Calculated properties

molybdenum monophosphide (I41md, No. 109) / PBEsol / near-Fermi-level density of states (DOS, window half-width ≈ 0.2 eV): 0.594 states/eV per atom / avg. Fermi velocity vF: 4.074 10⁵ m/s / Drude plasma energy ħω_p averaged over directions: 4.590 eV / free-carrier plasma energy in the ab plane: 4.492 eV / c-axis unscreened plasma energy: 4.780 eV / orientation-averaged ρλ product: 10.48 10⁻¹⁶ Ω m²
CaZnIn (C2/m, No. 12) / optB88-vdW / near-Fermi-level density of states (DOS, window half-width ≈ 0.2 eV): 0.407 states/eV per atom
In2NAs (P-4m2, No. 115) / HSE06 / near-Fermi-level density of states (DOS, window half-width ≈ 0.2 eV): 0.078 states/eV per atom
MgPdTe (F-43m, No. 216) / MS1 / near-Fermi-level density of states (DOS, window half-width ≈ 0.2 eV): 0.082 states/eV per atom
CdSnSe2 (P4/mmm, No. 123), fixed CdPbSe2 cell / MS2 / near-Fermi-level density of states (DOS, window half-width ≈ 0.2 eV): 0.179 states/eV per atom / avg. Fermi velocity vF: 7.218 10⁵ m/s
Ta4AgPd5 (Cmmm, No. 65) / r2SCAN / near-Fermi-level density of states (DOS, window half-width ≈ 0.2 eV): 0.592 states/eV per atom
Hf2CuGe (P4/mmm, No. 123) / r2SCAN / near-Fermi-level density of states (DOS, window half-width ≈ 0.2 eV): 0.693 states/eV per atom / avg. Fermi velocity vF: 3.501 10⁵ m/s
KBaTi2O6 (Fm-3m, No. 225) / LDA / near-Fermi-level density of states (DOS, window half-width ≈ 0.2 eV): 0.531 states/eV per atom / largest atomic spin magnetic moment: 0.000 Bohr magnetons
Ru4Al3Ge (Pmmm, No. 47) / PBEsol / near-Fermi-level density of states (DOS, window half-width ≈ 0.2 eV): 0.687 states/eV per atom / Hill-averaged shear modulus GH: 115.7 GPa / E_Hill: 296.7 GPa / νH: 0.282 / polycrystalline longitudinal sound velocity: 6.590 km/s / polycrystalline transverse sound velocity: 3.631 km/s
CoRu3Ni4 (P4/mmm, No. 123) / TASK / near-Fermi-level density of states (DOS, window half-width ≈ 0.2 eV): 1.311 states/eV per atom / degree of spin polarisation around EF: -25.16 % / largest atomic spin magnetic moment: 2.060 Bohr magnetons
LaMg2Zn2 (C2/m, No. 12) / BEEF-vdW / near-Fermi-level density of states (DOS, window half-width ≈ 0.2 eV): 0.740 states/eV per atom
VPd (P4/mmm, No. 123) / HISS+SOC / near-Fermi-level density of states (DOS, window half-width ≈ 0.2 eV): 0.591 states/eV per atom / avg. Fermi velocity vF: 5.769 10⁵ m/s / Hill-averaged shear modulus GH: 81.64 GPa / E_Hill: 215.2 GPa / elastic stiffness coefficient c11: 419.7 GPa / elastic stiffness coefficient c12: 41.36 GPa
MgRuNiAl (F-43m) / LAK / near-Fermi-level density of states (DOS, window half-width ≈ 0.2 eV): 0.358 states/eV per atom / avg. Fermi velocity vF: 6.548 10⁵ m/s
TaVPt6 (Cmmm), +1.6% biaxial strain in the (001) plane / r2SCAN / near-Fermi-level density of states (DOS, window half-width ≈ 0.2 eV): 0.573 states/eV per atom / degree of spin polarisation around EF: 29.83 % / largest atomic spin magnetic moment: 1.575 Bohr magnetons / E(ε) − E(0): 12.08 meV/atom / ⟨σ∥⟩ (tension positive): 7.731 GPa
TiNbMoCu (F-43m, No. 216), under biaxial strain of -0.5% in the (001) plane / r2SCAN / near-Fermi-level density of states (DOS, window half-width ≈ 0.2 eV): 0.943 states/eV per atom / avg. Fermi velocity vF: 3.480 10⁵ m/s / E(ε) − E(0): 0.375 meV/atom / ⟨σ∥⟩ (tension positive): -0.813 GPa
ordered Hf0.5Zr1.5SnN (P3m1, No. 156) / PBEsol / near-Fermi-level density of states (DOS, window half-width ≈ 0.2 eV): 0.413 states/eV per atom / Hill-averaged shear modulus GH: 78.77 GPa / E_Hill: 201.9 GPa / elastic stiffness coefficient c11: 237.2 GPa / elastic stiffness coefficient c12: 101.1 GPa / elastic stiffness coefficient c13: 111.7 GPa
CaPt2Sn (P4/mmm, No. 123) / vdW-DF3-opt2 / near-Fermi-level density of states (DOS, window half-width ≈ 0.2 eV): 0.451 states/eV per atom / avg. Fermi velocity vF: 6.829 10⁵ m/s
Ga2SbSe4 (I4/m) / HSE06 / near-Fermi-level density of states (DOS, window half-width ≈ 0.2 eV): 0.630 states/eV per atom / Hill-averaged shear modulus GH: 12.09 GPa / E_Hill: 29.18 GPa / elastic stiffness coefficient c11: 38.28 GPa / elastic stiffness coefficient c12: -4.95 GPa / elastic stiffness coefficient c13: 4.77 GPa
TiMoSi2 (Pmn21, No. 31) / PBEsol (remark: doubtful: the average over energy may be far from the value at the Fermi level itself, and can even change the other way) / near-Fermi-level density of states (DOS, window half-width ≈ 0.2 eV): 0.517 states/eV per atom
Ru2Al3 (I4/mmm, No. 139) / HSE06 / near-Fermi-level density of states (DOS, window half-width ≈ 0.2 eV): 0.176 states/eV per atom
Sc4InGeC2 (P-6m2, No. 187) / PBEsol / near-Fermi-level density of states (DOS, window half-width ≈ 0.2 eV): 0.486 states/eV per atom / Hill-averaged shear modulus GH: 63.49 GPa / E_Hill: 156.7 GPa / elastic stiffness coefficient c11: 195.8 GPa / elastic stiffness coefficient c12: 63.22 GPa / elastic stiffness coefficient c13: 42.48 GPa
Ca2Ga3 (Immm, No. 71), fixed Ca2Al3 cell / SOGGA / near-Fermi-level density of states (DOS, window half-width ≈ 0.2 eV): 0.591 states/eV per atom
SnGeIn2S5 (R3m, No. 160) / rVV10 / near-Fermi-level density of states (DOS, window half-width ≈ 0.2 eV): 0.215 states/eV per atom / Hill-averaged shear modulus GH: 17.07 GPa / E_Hill: 44.84 GPa / elastic stiffness coefficient c11: 83.88 GPa / elastic stiffness coefficient c12: 41.57 GPa / elastic stiffness coefficient c13: 25.01 GPa
PbGe (Imm2, No. 44), fixed SnGe cell / r2SCAN / near-Fermi-level density of states (DOS, window half-width ≈ 0.2 eV): 0.096 states/eV per atom